With r2SCAN meta-GGA, we obtain for an O atom (bonded to 2 In and 2 Ga; 3.77 Å from the defect) at an O vacancy holding one H (charge +1; as H on metal; the missing O was bonded to 1 In and 2 Ga; nearest metals Ga at 1.8 Å, Ga at 2.0 Å, In at 2.6 Å, In at 3.3 Å and In at 3.3 Å) in a-InGaO (In:Ga = 2:1) (remark: such values missed their lab check; a learned potential made the glass) a quadrupole coupling C_Q of ¹⁷O of -2.82 MHz and a field-gradient asymmetry η of 0.57. With r2SCAN meta-GGA, we obtain for an O atom (bonded to 2 Ga and 1 Zn; 2.30 Å from the defect) at interstitial H (charge -1; as H on metal; nearest metals Ga at 1.5 Å, Zn at 2.1 Å, Ga at 2.5 Å, Ga at 2.8 Å and Ga at 2.9 Å) in a-GaZnO (Ga:Zn = 5:1) (remark: such values missed their lab check; a learned potential made the glass; usually not the lowest form at this charge) a quadrupole coupling C_Q of ¹⁷O of 5.17 MHz and a field-gradient asymmetry η of 0.80.